Simulation summary

V_O near the Si<sub>4</sub>O<sub>5</sub>N<sub>2</sub>/Si(001) interface, 0.8 Å into the amorphous Si4O5N2 from interface 1, total charge 0, reaction: among the atoms of Si-Si + HF, a step that breaks F-H and forms Si-F and Si-H; r2SCAN+rVV10 (remark: one path at one site in one model; an end point may not be fully relaxed; may include a change elsewhere in the stack; the path dips below its end; the products have a lower arrangement; not checked against measurements); final-state energy on the reaction path, measured from the unreacted neutral site and isolated HF: -2.79 eV